First-principles data

We ran rev-vdW-DF2 on Zr_Ni in δ-Ni2Si(100) (Ni-terminated, 3.8 Å below the surface) (axes chosen so that b < a < c) (remark: a whole plane shifted sideways, so it may depend on the slab's size) and found that its Zr height above the topmost atoms of the clean surface is -3.37 Å, its off-center displacement of Zr is 0.41 Å, its shortest d(Zr–Si) is 2.57 Å, its shortest d(Zr–Ni) is 2.62 Å, its Zr Bader charge is 1.34 e and its maximum displacement of the host atoms is 0.63 Å. We ran rev-vdW-DF2 on stepped Rh(211) with one Rh atom at a depth of 2.2 Å replaced by Zr and found that its Zr height above the topmost atoms of the clean surface is -2.13 Å, its off-center displacement of Zr is 0.11 Å, its shortest d(Zr–Rh) is 2.62 Å, its Zr Bader charge is 1.59 e and its maximum displacement of the host atoms is 0.11 Å. We ran rev-vdW-DF2 on Zr in place of one Pd atom 1.9 Å below the Pd(100) surface and found that its Zr height above the topmost atoms of the clean surface is -1.82 Å, its off-center displacement of Zr is 0.11 Å, its shortest d(Zr–Pd) is 2.73 Å, its Zr Bader charge is 1.72 e and its maximum displacement of the host atoms is 0.08 Å.